{"formula": "Sn3Ru5Mg2", "sg": "C2/m, no. 12", "case": "element: Mg, temperature: 1200, vacancies: 2", "xc": "PET-MAD, by classical dynamics", "remark": "an upper limit", "log₁₀ D_tr of Mg (or upper bound) at 1200 K for a vacancy fraction of 2% on its sublattice (universal-potential MD) [cm²/s]": -7.98}